A15 V3Au (Pm-3n), -2.4% biaxial strain in the (001) plane / r2SCAN (remark: doubtful: the average over energy may be far from the value at the Fermi level itself, and can even change the other way) / density of states within about 0.2 eV of the Fermi level: 1.593 states/eV per atom
Sn2Si7C (R3m), ε_biax = -0.75% in the (0001) plane / OFR2 / density of states within about 0.2 eV of the Fermi level: 0.108 states/eV per atom
BaCaCu (P4/nmm), on the lattice of BaCaZn / PBEsol / density of states within about 0.2 eV of the Fermi level: 0.983 states/eV per atom / Drude plasma energy (mean over directions): 3.417 eV / Drude plasma energy (in the basal plane): 3.486 eV / Drude plasma energy (along c): 3.273 eV / resistivity times mean free path, ρλ (mean over directions): 17.93 10⁻¹⁶ Ω m² / resistivity times mean free path, ρλ (in the basal plane): 16.67 10⁻¹⁶ Ω m²
Cd3HgSeTe3 (Amm2) / LDA / density of states within about 0.2 eV of the Fermi level: 0.338 states/eV per atom
MgPdGa (I4mm) / HSEsol / density of states within about 0.2 eV of the Fermi level: 0.243 states/eV per atom / mean Fermi velocity: 9.991 10⁵ m/s
InGaPSb (P3m1), ε_biax = -2% in the (0001) plane / LAK / density of states within about 0.2 eV of the Fermi level: 0.113 states/eV per atom
Mn2CoZn (P4mm), at p = 10 GPa / PBEsol (remark: doubtful) / density of states within about 0.2 eV of the Fermi level: 1.004 states/eV per atom / mean Fermi velocity: 1.380 10⁵ m/s / spin polarisation near the Fermi level: 63.78 % / largest spin moment on one atom: 1.911 μB
La2Ni2GeP (P-6m2) / LAK / density of states within about 0.2 eV of the Fermi level: 0.591 states/eV per atom